First-principles data

| compound | space group | method | result |
|---|---|---|---|
| orthorhombic LaCo2Ga | No. 51 | DFT-PBEsol | formation energy -0.32 eV/atom |
| orthorhombic Sr2Si5N8 | No. 31 | DFT-r2SCAN | density 3.90 g/cm³; energy above competing phases -48 meV/atom; cohesive energy 5.74 eV/atom |
| triclinic CaH4P2O8 | No. 2 | diffusion Monte Carlo on cohesion (with LDA's fixed nodes) | cohesive energy by diffusion Monte Carlo 4.76 eV per atom |
| tetragonal Mg4TeSe2S | No. 115 | AFQMC on cohesion (with the RPA's size correction) | cohesive energy by AFQMC 3.531 eV per atom; share of the cohesive energy that comes from correlation 29 % |